r²SCAN+rVV10 run on C₇H₂₄NNaO₅S₂ (P1̄) finished: electron density-of-states effective mass = 2.5 m_0, conduction band effective density of states N_c at room temperature = 1e+20 cm⁻³, splitting between the lowest and second-lowest conduction bands = 0.05 eV, effective mass (holes) = 33 m_0, density-of-states mass m_d* for holes = 15 m_0, N_v at room temperature = 1.5e+21 cm⁻³